At the HSE06 + spin-orbit coupling level, hole-type charge carriers in BiInTe3 [P21/m] shows a 900 K Seebeck coefficient when doped to 1e+18 carriers per cubic centimeter of -74 μV K⁻¹, a 900 K Seebeck coefficient when doped to 1e+19 carriers per cubic centimeter of -30 μV K⁻¹, a 900 K Seebeck coefficient when doped to 1e+20 carriers per cubic centimeter of 200 μV K⁻¹ and a 900 K Seebeck coefficient when doped to 1e+21 carriers per cubic centimeter of 112 μV K⁻¹.
At the PBEsol + spin-orbit coupling level, Nb2MoSn [P42/mmc] shows a free-carrier plasma frequency of 2.2 eV, a root-mean-square Fermi velocity of 0.27 ×10⁶ m/s, a D(EF) including both spins of 0.48 per eV per atom, an EPC constant λ of 0.43, a transport EPC parameter of 0.46 and a phonon energy at which the cumulative transport electron-phonon coupling reaches half its total of 21 meV.
According to HSE06 + spin-orbit coupling, electrons in Ba4Nb2WO12 [R3m] has a 900 K Seebeck coefficient when doped to 1e+18 carriers per cubic centimeter of -737 μV K⁻¹, a 900 K Seebeck coefficient when doped to 1e+19 carriers per cubic centimeter of -539 μV K⁻¹, a 900 K Seebeck coefficient when doped to 1e+20 carriers per cubic centimeter of -346 μV K⁻¹ and a 900 K Seebeck coefficient when doped to 1e+21 carriers per cubic centimeter of -184 μV K⁻¹.
According to r2SCAN+rVV10, Cd2Sn2AsP3 [C2] has a Δa/a (%) per 1% ΔV/V of 0.34, a Δb/b (%) per 1% ΔV/V of 0.33 and a percent change in lattice parameter c per 1% change in volume of 0.32.
At the r2SCAN + spin-orbit coupling level, hole-type charge carriers in Ca2GeSiN4 [I-4] shows a 300 K Seebeck coefficient when doped to 1e+18 carriers per cubic centimeter of 707 μV K⁻¹, a 300 K Seebeck coefficient when doped to 1e+19 carriers per cubic centimeter of 510 μV K⁻¹, a 300 K Seebeck coefficient when doped to 1e+20 carriers per cubic centimeter of 322 μV K⁻¹ and a 300 K Seebeck coefficient when doped to 1e+21 carriers per cubic centimeter of 165 μV K⁻¹.
At the r2SCAN level, Ga2GeSe [I-42d] shows a static dielectric constant ε0 of 15.9.
According to r2SCAN, Ba2Si3O8 [P21] has a max. EO coefficient rij of 0.24 pm/V, a largest product of the cubed refractive index and the Pockels coefficient of 1.07 pm/V and a maximum n³r/ε with ε along the applied field of 0.14 pm/V.
At the r2SCAN level, alpha-Sr3(PO4)2 [R-3m] shows a cV(298 K) of 0.504 kJ/(kg K).